According to r2SCAN+rVV10, a (11-28)-oriented SrGaGe surface (P63/mmc) has a surface energy of 0.84 J/m². According to the study of doping limits (r2SCAN, against HSE06's band edges), Sc4C3 (I-43d) has a n-type doping limit below the conduction-band bottom of -0.256 eV and a p-type doping limit above the valence-band top of -0.43 eV. At the r2SCAN level, Mg2TeO5 (Cmcm) shows a volume of 12.2 Å³ per atom. According to r2SCAN+rVV10, Cd3O2S (Cc) has a formation energy of -1.03 eV per atom. At the r2SCAN level, Cu3Ga (Pm-3m) shows a formation energy of -0.10 eV per atom. At the HSE06 level, La7Ga16RuO36 (P1) shows a calculated band gap of 2.63 eV. At the r2SCAN+rVV10 level, GeIr2O6 (C2/m) shows a volume of 9.9 Å³ per atom. According to r2SCAN, a (100)-oriented TaMo4Si3 surface (I4/mcm) has a work function of 3.98 eV.